| formula | system | theory | remark | result |
|---|---|---|---|---|
| 4H-SiC | Be-Mg pair (Be_Si–Mg_Si), 4H polytype, charge -1, spin 1/2, on the hexagonal site of Si and the hexagonal site of Si, about C1 symmetry, nucleus: C with 3 Si at 1.86 to 1.91 Å, 5.5 Å from the atom with the most spin | PBEsol on HSE06 geometries | may be spin-contaminated | carbon-13 contact hyperfine coupling -1.48 MHz; dipolar ¹³C hyperfine coupling constant T (A∥ = a_iso + 2T) -0.86 MHz; local spin population from Voronoi analysis -0.008 electrons |
| anatase (TiO2) | Co replacing Ti (Co_Ti), charge 0, spin 1/2, about C2v symmetry, nucleus: O with 1 Co at 1.92 Å and 2 Ti at 1.92 Å, 1.92 Å from the atom with the most spin | DD-PBE0 on HSE06 geometries | a lower, rearranged state exists; the sign means little, as η is near 1 | e²qQ/h for ¹⁷O -4.12 MHz |
| SiO2 (amorphous, surface OH: 4.1 nm⁻²) | band of the O-C stretch of CH3 bonded to O (mixed with the Si-O stretch of O bonded to C and Si; the higher in wavenumber of 2 such; one mode per cell) at the reacting site after the step O-H* + SiPh(OMe)3 → O-SiPh(OMe)2* + MeOH, 1.5 nm² cell | rev-vdW-DF2 | such values missed their lab check in r2SCAN+rVV10; one small patch, and a learned potential made the glass; the product may have lower forms | harmonic frequency ω 1077 cm^-1 |
| Ga-Zn-O in the amorphous phase (Ga:Zn at. ratio 1:2) | O atom (bonded to 1 Ga and 2 Zn at 1.79 to 1.97 Å), defect-free, quenched sample 3 | r2SCAN with semicore states | such values missed their lab check; a learned potential made the glass | oxygen-17 quadrupolar coupling C_Q 3.34 MHz |